compound  system  theory  remark  standard Gibbs free energy change at 25 °C [kJ/mol]
aqueous conversion of [Ca(NH2OH)(OH)(H2O)6]⁺ (dodecahedral, singlet, ligand bound by 1 amine N, protonated at O on N) to [Ca(NH2O)(H2O)6]⁺ (capped trigonal prismatic, singlet, ligand bound by 1 O on N)  balanced by liquid water; ligand, in any protonation state: hydroxylamine  LC-ωPBE-D3(BJ)/SMD//B3LYP-D4 with no outer waters  not checked against measurements  -3.0